Simulation summary

Formula & Symmetry & System & Method & Remark & Result \\
\hline
Al$_{4}$Ni$_{2}$Co & C2/m, monoclinic & (100) surface, 8.8 Å slab & r²SCAN & - & nearest-neighbor distance averaged over all atoms 2.396 Å; z$_{max}$ − z$_{min}$ of the slab's atomic positions 7.756 Å; minimum interatomic distance 2.367 Å \\
lead ferrotantalate & I4/m, tetragonal & (100) surface, 8.4 Å slab & r²SCAN+rVV10 & not the ground state & magnetization M 0.50 μ_B/atom \\
Ba2BiNbO6 & C2/m & (010) surface, 6.0 Å film & r²SCAN & - & ionization potential (IP) 5.56 eV \\
ordered Zr$_{0.5}$Ti$_{0.5}$SeTe & P3m1, trigonal & neutral vacant Zr site, supercell size: 24 atoms, reference: pure elements & rev-vdW-DF2 & - & energy of formation 4.82 eV \\
NiYP$_{2}$ & I$\bar{4}$m2, tetragonal & (100) surface, 3.8 Å slab & GGA-PBEsol & - & electron work function 4.01 eV \\
strontium dithionate & R3, rhombohedral & 2D sheet, 3-layer & PBEsol+D3(BJ) & - & E$_{vac}$ − E$_{CBM}$ 2.27 eV \\
CoNi3Cu2 & P3m1 & (11-20) surface, 3.7 Å film & HISS & - & N(E) within ~0.2 eV of E$_{F}$ 0.160 states/eV per atom; DOS spin polarization near E$_{F}$ 18.28 %; largest atomic spin magnetic moment 2.399 μ_B \\
MgCdTe2 & C2/m & (010) surface, 6.3 Å film & r²SCAN+D4+SOC & doubtful & N(E) within ~0.2 eV of E$_{F}$ 0.227 states/eV per atom \\